{"compound": "AsSeCl", "space_group": "P21/m", "method": "RPA@r2SCAN", "remark": "doubtful: it includes the strain energy of another functional's geometry", "heat of formation [eV per atom]": -0.35}
{"compound": "Tl2CuSbS4", "space_group": "I-42m", "method": "PET-OMAD-S (machine-learned potential)", "heat of formation [eV per atom]": -0.15}
{"compound": "YTaAs", "space_group": "I4/mmm", "method": "optB88-vdW", "heat of formation [eV per atom]": -0.83}
{"compound": "Sc3VO6", "space_group": "R3", "method": "DFT-HSE06", "heat of formation [eV per atom]": -3.47}
{"compound": "ordered W2.5Mo0.5Al", "space_group": "P-4m2", "method": "DFT-r2SCAN", "heat of formation [eV per atom]": -0.11}
{"compound": "ordered GaP0.6As0.2Sb0.2", "space_group": "R3m", "method": "AM05", "remark": "doubtful: it includes the strain energy of another functional's geometry", "heat of formation [eV per atom]": -0.29}
{"compound": "ordered GeSe0.5Te0.5", "space_group": "R3m", "method": "r2SCAN+rVV10", "heat of formation [eV per atom]": -0.07}
{"compound": "HfNbZn6", "space_group": "P4/mmm", "method": "GAM", "heat of formation [eV per atom]": -0.10}
{"compound": "Si2CSn", "space_group": "Fmm2", "method": "MS1", "heat of formation [eV per atom]": 0.45}
{"compound": "TaMoGe2Si2", "space_group": "C2/m", "method": "DFT-r2SCAN", "heat of formation [eV per atom]": -0.23}
{"compound": "Cu2HgSnTeSe3", "space_group": "Cm", "method": "DFT-HSE06", "remark": "doubtful: it includes the strain energy of another functional's geometry", "heat of formation [eV per atom]": -0.35}
{"compound": "Cs4Rb2PAs", "space_group": "P-6m2", "method": "DFT-HSE06", "remark": "doubtful: it includes the strain energy of another functional's geometry", "heat of formation [eV per atom]": -0.23}